DFT (PBEsol) predicts that the (010) surface of HfTa3 (Cmmm, no. 65) (thickness t = 11.8 Å) has a work function of 4.39 eV.